Calculated properties

Compound & Space group & System & Functional & Peak relaxation-time-normalized power factor at 600 K with S at least 100 μV K⁻¹ in absolute value [×10¹⁰ W/(m K² s)] \\
\hline
AgGaTe2 & I-42d & electrons & HSE06 + SOC & 3.2 \\